Simulation summary

With ωB97M-V//ωB97X-D3(BJ), we obtain for the reaction SiH(NH₂)₂⁺(g) → SiH(NH₂)(g) + NH₂⁺(g) (remark: not checked against measurements) a 0 K dissociation energy of 8.04 eV.
With ωB97M-V//ωB97X-D3(BJ), we obtain for the gas-phase dissociation Ir(O2CH)2⁻ → Ir(O2CH)⁻ (rearranged) + O2CH (remark: not checked against measurements; a ground state's spin is unsure) a 0 K dissociation energy of 4.60 eV.